{"compound": "GeSi5", "space_group": "Imm2, orthorhombic", "method": "SCAN", "remark": "doubtful: it includes the strain energy of another functional's geometry", "E_form [eV atom⁻¹]": 0.01}
{"compound": "β-yttrium disilicate", "system": "(1 1 0)-oriented surface, 10.7 Å film", "method": "PBEsol", "E_vac − E_CBM [eV]": 2.08}
{"compound": "β-tin nitride", "system": "(0001)-oriented surface, 6.9 Å film", "method": "r2SCAN", "average nearest-neighbour interatomic distance [Å]": 2.061, "slab thickness between the outermost nuclei [Å]": 7.322, "minimum atomic pair distance r_min [Å]": 2.045}
{"compound": "Pb2Sn4Se3Te3", "space_group": "P2/m, monoclinic", "system": "neutral Te-on-Pb antisite (next to 2 Se and 4 Te), 24-atom cell, from the pure elements", "method": "PBE", "E_f [eV]": 1.53}